Computed values

crystal  symmetry  theory  result
C13H15N3O2  P-1  r2SCAN+rVV10  electron density of states mass 13 m_e; effective density of conduction states at 300 K 1.2e+21 per cm³; distance to the next conduction band 0.04 eV; hole mass 6.1 m_e; hole density of states mass 5.7 m_e; effective density of valence states at 300 K 3.4e+20 per cm³
FN2Rb2  C2/m  r²SCAN  electron density of states mass 4.2 m_e; effective density of conduction states at 300 K 2.1e+20 per cm³; distance to the next conduction band of its spin 0.28 eV; hole mass 1.6 m_e; hole density of states mass 5.7 m_e; effective density of valence states at 300 K 3.4e+20 per cm³
strontium bismuth iron oxide Sr2BiFeO6  I4/m  r2SCAN+U  electron density of states mass 0.62 m_e; effective density of conduction states at 300 K 1.2e+19 per cm³; distance to the next conduction band of its spin 1.03 eV; hole mass 0.90 m_e; hole density of states mass 2.1 m_e; effective density of valence states at 300 K 7.8e+19 per cm³
cesium cobalt chloride Cs3CoCl5  I4/mcm  r2SCAN+U+rVV10  electron density of states mass 10 m_e; effective density of conduction states at 300 K 8.3e+20 per cm³; distance to the next conduction band of its spin 0.00 eV; distance to the conduction bottom of the other spin 1.58 eV; hole mass 4.5 m_e; hole density of states mass 4.8 m_e